## vacuum-separated HfO<sub>2</sub> (101) slab containing 6 cation planes and constructed from the tetragonal structure (space group P42/nmc), indexed on a 3.6 × 3.6 × 5.2 Å cell, with 2 H2O taken up on each face, doped with 1 Ti for Hf per 45 Å² cell, dopants in the second cation layer at the face with the lower vacuum level before doping
one-shot HSE06 on r²SCAN+rVV10 orbitals and geometries results
remark: not checked against measurements; the doped film is only metastable
solution energy (taking up rutile TiO2 and giving off monoclinic HfO2): 0.010 eV per Ti